With DFT (r2SCAN), we obtain for Pt2AuZn (P4/mmm) a plasma frequency ω_p of 7.42 eV, a Fermi velocity v_F (rms) of 9.59 ×10⁵ m/s, a ρλ of 8.93 ×10⁻¹⁶ Ω m², an ω_p,min of 7.22 eV, an ω_p,max of 7.52 eV and a figure of merit ρλ along the optimal transport axis of 8.31 ×10⁻¹⁶ Ω m².
With r²SCAN+rVV10, we obtain for PdAu2Bi4 (#12) a 6p orbital population per Bi atom (occupied states) of 3.2 and an occupied Bi 6p band centre relative to E_F of -3.10 eV.